1. CsY$_{2}$InSe$_{4}$ (No. 6): DFT (r2SCAN) elastic shear modulus 16 GPa, tensile modulus 40 GPa
2. Au2InAl2Sn (P-4m2): DFT (r2SCAN) enthalpy of formation -0.32 eV/atom
3. BiGaHf$_{2}$Ti$_{4}$O$_{16}$ (No. 3): r2SCAN+rVV10 enthalpy of formation -3.00 eV/atom
4. NaPd$_{3}$P$_{6}$ (No. 15): DFT-PBEsol net spin moment 0.00 Bohr magnetons per atom
5. Nb$_{5}$ZnGa$_{3}$ (No. 193): DFT (r2SCAN) crystal density 8.30 g/cm^3, decomposition energy (negative if stable) 54 meV/atom, cohesion energy 5.04 eV/atom, density of states at the Fermi level 0.49 per eV per atom
6. 1T-TiSeS(0001) surface (No. 156), sites: 1: RPA, on RPBE's structures H adsorption energy (RPA) 0.37 eV
7. YNi$_{2}$Zn$_{3}$(10$\bar{1}$0) surface (No. 191): RPBE (remark: relaxed again to a volume 9% larger than its try's) RPBE-calculated nitrogen adsorption energy ΔE_N* -1.27 eV
8. NaSr$_{2}$LuHfO$_{6}$ (No. 9): DFT (r2SCAN) cell volume per atom 14.9 A^3/atom